First-principles data

compound & symmetry & system & method & remark & result \\
\hline
SiO₂(101) (α-cristobalite, 4.9 single silanols/nm²) & - & band of the Si-O stretch of OH bonded to Si (mixed with the motion of the slab's own bonds; the lower in wavenumber of 2 such; 3 modes per cell) at the reacting site after the step O-SiMe3* + MoO2Cl2 → O-MoO2Cl* + SiMe3Cl (earlier: SiMe3(NMe2) binds at O-H and loses NMe2 as HNMe2), 1.6 nm² cell & GGA-PBEsol & such values missed their lab check in r2SCAN+rVV10; the product may have lower forms & intensity-weighted mean harmonic frequency 912 1/cm \\
unsupported (211) nanosheet comprising 5 cationic layers of antipolar Pbca-HfO₂ & - & indexed on a 10.0 × 5.2 × 5.0 Å cell, with 3 HF taken up on each face per 89 Å² cell & r2SCAN+rVV10 & not checked against measurements & ⟨q_Bader⟩ of cations in cation layer 1 (surface layer = 1, average of both faces) 2.67 e; ⟨q_Bader⟩ of cations in cation layer 2 (surface layer = 1, average of both faces) 2.66 e; ⟨q_Bader⟩ of cations in cation layer 3 (surface layer = 1, average of both faces) 2.66 e \\
the gas-phase reaction Rh(Me-amd)(C2H4)2 + NH3 → Rh(NH2)(C2H4)2 + HMe-amd & - & Me-amd: N,N'-dimethylacetamidinato & transition-state theory on PBE0-D3(BJ) & not checked against measurements; the saddle lies below the separated products; the barrier from the reactants' complex may be much higher & base-10 logarithm of the per-molecule reaction rate in s⁻¹ at 300 °C and p(co-reactant) = 100 Pa -2.4; base-10 logarithm of the per-molecule reaction rate in s⁻¹ at 400 °C and p(co-reactant) = 100 Pa -0.7 \\
β-phase Si₃N₄(0001) with surface group densities of 6.0 nm⁻² (NH₂) and 6.0 nm⁻² (NH) & - & reaction N-Si(SiCl3)Cl2* + N2H4 → N-Si(SiCl3)Cl(NHNH2)* + HCl (co-reactant's ligand exchange; following N-H* + Si2Cl6 → N-Si(SiCl3)Cl2* + HCl; the grafted Si is bonded to one NH of the surface; SiCl3 = trichlorosilyl), 1.50 nm² cell & transition-state theory on ωB97M-V//r2SCAN+rVV10 & r2SCAN+rVV10 missed its lab check on barriers; a higher saddle may lie on the way; the products lie above the transition state & lg(k/s⁻¹), adsorbed state → TS, at 300 °C 6.6; lg(k/s⁻¹), adsorbed state → TS, at 400 °C 7.8 \\
Cd single atom + V_Se(top) + V_Se(bottom), same column, in free-standing 1H-MoSe₂ monolayer & - & - & HSE06+rVV10 on r2SCAN+rVV10 geometries & the same calculation in r2SCAN+rVV10 missed its lab check & E_bind at the most favourable binding site, free-atom reference, positive when bound 0.67 eV; energy at the penetration transition state, referenced to the free atom 0.68 eV; lowest-energy-site energy with respect to an adatom on the pristine monolayer -0.41 eV; energy of the penetration transition state referenced to the adatom on the pristine sheet 0.94 eV \\
a-In-Ga-O (cation ratio In:Ga = 1:5) & - & O atom (neighbours Ga at 1.93 Å (which has 6 O), In at 2.04 Å (6 O), In at 2.13 Å (5 O)), defect-free, quenched sample 7, 1 eV broadening, energy scale calibrated to ZnO's measured peak & LAK with a full core hole on r2SCAN geometries & not checked against measurements; a learned potential made the glass & O K-edge XANES peak height (absolute cross section, peak 1 of 4) 0.57 Mb; σ_abs at O K-edge peak 2 of 4 0.78 Mb; O K-edge absorption cross section at the 3rd of 4 peaks 0.97 Mb; oxygen K-edge X-ray absorption cross section at peak 4 of 4 0.34 Mb \\
diamond cubic Si & - & Sb_Si-Siᵢ pair, net spin 0 μB at charge +1 and 1 μB at charge 0, in a metastable form at charge +1 and 0 & r²SCAN & such barriers missed their lab check, and real ones can be far lower & Marcus barrier height for electron trapping at the defect with charge +1 0.05 eV; hole capture barrier from Marcus theory (initial charge state 0) 1.26 eV \\
amorphous Al₂O₃ with a surface fluorine density of 7.2 nm⁻² & - & surface O atom (bonded to 3 Al, and to Ga of the adsorbate; 2.0 Å below the adsorbate-free surface's top heavy atom) beside intact adsorbed GaEt3, coverage 0.90 per nm² & r2SCAN on r2SCAN+rVV10 geometries & one small patch, and a learned potential made the glass; the surface is metastable, as it has a lower form; a bond of the surface opens & ground-state q_Bader(O) -1.64 e; Bader charge of O with the core hole (hole charge included) -0.97 e \\
amorphous In-Ga-Zn-O (In:Ga:Zn = 1:4:1) & - & Ga atom (bonded to 4 O; 3.19 Å from the defect) at interstitial H (charge -1; as a hydroxyl; nearest metals Ga at 2.4 Å, Ga at 2.4 Å, Ga at 2.5 Å, In at 2.6 Å and Ga at 2.8 Å) & r²SCAN & not checked against measurements; a learned potential made the glass; metals trap two of the electrons, and in HSE06 such forms are almost never as stable as charge +1; includes a lasting rearrangement of the glass; without the cell's charged background, about 0.2 eV higher per unit of positive charge; with the core hole its sign may differ & initial-state chemical shift of the Ga 1s binding energy from its mean in the defect-free film -0.21 eV; change in the atom's initial-state Ga 1s binding energy on introducing the defect 0.04 eV \\
a single S adatom on Ir(111) & - & - & r2SCAN+rVV10 & - & shortest adatom–Ir bond length at the global-minimum site 2.29 Å; had at the global-minimum site (zero at the clean surface's outermost atom) 1.71 Å; QTAIM (Bader) charge at the minimum-energy site -0.25 e; magnitude of the adatom's Hirshfeld magnetic moment (spin only) at the lowest-energy site 0.00 μ_B; hcp-site energy referenced to the fcc site 0.078 eV \\
uncovered (0001) face of ruthenium & - & band of the C-C stretch of CH3 bonded to C (2 modes per cell) at the reacting site before the step ZnEt* → Zn* + Et* (earlier: ZnEt2 dissociates at its bond to Et), 1.0 nm² cell & rev-vdW-DF2 & such values missed their lab check in r2SCAN+rVV10 & intensity-weighted mean harmonic frequency 973 1/cm \\
AlH2(dmap) adsorbed on Al-terminated NiAl(100) & - & dmap: 1-dimethylamino-2-propoxide & detailed balance with unit sticking on r2SCAN+rVV10//rev-vdW-DF2 & the same calculation in rev-vdW-DF2 missed its lab check on binding energies & base-10 logarithm of the desorption rate constant in s⁻¹ at 200 °C -19.1; base-10 logarithm of the desorption rate constant in s⁻¹ at 300 °C -12.5; base-10 logarithm of the desorption rate constant in s⁻¹ at 400 °C -7.9 \\
Mo & Im3̄m & periodically ordered alloy containing 1 Hf_Mo per 16 Mo lattice sites, neutral Mo15Hf cell of symmetry Pm-3m & GGA-PBEsol & - & average lattice parameter a referred to the host unit cell 3.147 Å \\
NW₂ & I4₁/amd & freestanding (001) thin film (t = 0.79 nm), 12 atomic layers, both faces W-terminated and cut 0.14 Å above the next N layer & RPBE on rescaled r2SCAN geometries & - & density of states at the Fermi level 0.447 states/(eV atom) \\
reaction Al(C2H5)3* → Al(C2H5)2* + C2H5* on Al-terminated RuAl(100) precovered with 1.9 dmbd per nm² & - & 1.61 nm² cell, dmbd: 2,3-dimethylbutadiene & harmonic transition-state theory on r2SCAN+rVV10//rev-vdW-DF2 & the same calculation in rev-vdW-DF2 missed its lab check on clean surfaces' barriers; the layer rearranges into a higher form than its reference, and a lower one may exist; may be too fast, as any rise to the separated fragments isn't counted & log10 of the forward rate coefficient in s⁻¹ at 200 °C -3.9; log10 of the forward rate coefficient in s⁻¹ at 300 °C -0.8; log10 of the forward rate coefficient in s⁻¹ at 400 °C 1.4; log10 of the reactive sticking probability at 300 °C, assuming no blocking by the layer -11.7 \\
RhSi & Pnma & Irᵢ & RPBE on r2SCAN geometries & not checked against measurements; it pushes an atom of Rh off its site & E_sol(Ir) vs. bulk Ir 2.67 eV \\
w-AlN & - & O_N-Ti_Al pair, charge -1, spin 3/2, about C1 symmetry, nucleus: Al with 3 N at 1.90 to 1.95 Å and 1 O at 1.91 Å, 2.85 Å from the atom with the most spin & PBEsol on HSE06 geometries & - & ²⁷Al nuclear quadrupole coupling constant (NQCC) 6.03 MHz; spin density integrated over the atom's Voronoi cell 0.189 electrons \\
uncovered (111) face of rhodium & - & F atom (bonded to 3 Rh of the surface) of the adsorbed product of the step WF6 → WF5* + F*, coverage 1.01 per nm² & PBEsol ΔSCF on r2SCAN+rVV10 geometries & its lab check passed, but had no case like this; the product may have lower forms & F 1s core-level binding energy relative to EF (calibrated against one experimental peak) 682.78 eV \\
AlZr & Cmcm & Nᵢ-V_Zr pair & r2SCAN + defect scattering theory & not checked against measurements; only metastable, as the same atoms are lower as a pair & direction-averaged residual resistivity per atomic percent in the dilute limit 52.3 μΩ cm per at.%; a-axis residual resistivity per atomic percent in the dilute limit 22.8 μΩ cm per at.%; b-axis residual resistivity per atomic percent in the dilute limit 75.6 μΩ cm per at.%; specific residual resistivity along the c axis (dilute limit) 58.6 μΩ cm per at.% \\
initially bare 4H-SiC(112̄0) after adsorption of 0.9 HF per nm² & - & 1.07 nm² cell & HSE06//r2SCAN+rVV10 & r2SCAN+rVV10 missed its lab check on level shifts & HOMO level of the slab's upper half relative to vacuum -5.99 eV; conduction band minimum of the slab's upper half relative to vacuum -4.41 eV \\
product complex of the gas-phase reaction Hf(CH3O)(MeCp)2(CH3) + HOSiH2OSiH2OH → Hf(OSiH2OSiH2OH)(MeCp)2(CH3) + CH3OH & - & singlet; path: proton relay through the neighboring OH; second reactant: a molecular model of a pair of neighbouring silanols; surface modeled: silica & ωB97X-D3(BJ) & - & entropy difference ΔS vs. free reactants (298 K, 1 bar) -197.7 J/(mol K); Hirshfeld charge of the first reactant fragment 0.19 e \\
O₂Ru & P4₂/mnm & B bound to the Ru vacancy, B next to 3 O, including the vacancy's formation, B taken from α-rhombohedral B, removed Ru referred to the pure element & r²SCAN & not checked against measurements; run without spin, though r2SCAN would give the crystal moments & E_sol (no ZPE) -1.12 eV \\
freestanding Hf₀.₅Zr₀.₅O₂ membrane with (110) faces and 8 cation layers, derived from the monoclinic P21/c polymorph & - & Hf and Zr in alternate planes, with 1 × (O added as a peroxide) on each face per 38 Å² cell & r2SCAN+rVV10 & not checked against measurements & surface excess stress parallel to the cell edge of length 5.27 Å (positive values indicate tension) -1.40 N/m; surface stress perpendicular to the 5.27 Å cell edge (tensile positive) 2.87 N/m; magnitude of the surface shear stress along the 5.27 Å cell edge 1.88 N/m \\
a-In-Zn-O (cation ratio In:Zn = 1:2) & - & Zn atom (bonded to 4 O; 3.74 Å from the defect) at an O vacancy holding two H (charge 0; as two H on metals; the missing O was bonded to 1 In and 3 Zn; nearest metals Zn at 1.9 Å, Zn at 2.0 Å, In at 2.1 Å, Zn at 2.7 Å and Zn at 2.9 Å) & r²SCAN & such values missed their lab check; a learned potential made the glass & ⁶⁷Zn quadrupole coupling constant (C_Q) 17.1 MHz; EFG tensor asymmetry 0.12 \\